Calculated properties

Q: What does r²SCAN give for SnAl2Ga2O8 [C2/m] ((001) plane strained biaxially by +2%)?
A: The theoretical min. direct gap is 3.279 eV.